Formula, Theory, Remark, Energy of the proposed path's top above the separately adsorbed reactants [eV]
adsorbed MoBr2 + adsorbed H → adsorbed MoBr + adsorbed HBr on Si-terminated Mo5Si3(110), optB88-vdW//rev-vdW-DF2, "the same calculation in rev-vdW-DF2 missed its lab check; no saddle, and the path may rise further; the top lies below the separated reactants or products", 2.44